Calculations on gaseous Mo(MeCp)(CO)2(NO)⁺ (doublet, cation of: dicarbonyl(methylcyclopentadienyl)(nitrosyl)molybdenum) with ωB97X-D3(BJ) yield a C–Mo–N valence angle of 92 ° and a MeCp-Mo-N angle of 123 degrees.